First-principles data

At the HSE06 level, Ba2F2O2 in #12 shows a calculated band gap of 5.03 eV.
At the HSE06 level, CaI4Li2 in #91 shows a calculated band gap of 5.09 eV.
At the HSE06 level, chalcopyrite CaGeN2 shows a calculated band gap of 4.03 eV.
At the HSE06 level, Ca2Sn6Zn3 in #63 shows a calculated band gap of 0.00 eV.
According to HSE06, FO4Sb3 in #14 has a calculated band gap of 3.99 eV.
At the HSE06 level, CdHgSSe in #160 shows a calculated band gap of 0.66 eV.
According to HSE06, CdGe2P4Zn in #82 has a calculated band gap of 1.86 eV.
According to HSE06, La2PbTe in R-3m has a calculated band gap of 0.00 eV.
At the HSE06 level, TiV3O9 in Cc shows a calculated band gap of 1.69 eV.
According to HSE06, YAs3Te6 in P21/m has a calculated band gap of 0.48 eV.
At the HSE06 level, BaNa2S2 in #164 shows a calculated band gap of 4.06 eV.
According to HSE06, CrBrCl2 in C2/m has a calculated band gap of 3.33 eV.